First-principles data

Crystal  System  Method  Outward relaxation of surface Rh atoms relative to the slab center [Å]
L12 ZrRh3(1 1 0) surface  terminated by a half layer of Rh over ZrRh  r2SCAN meta-GGA  -0.17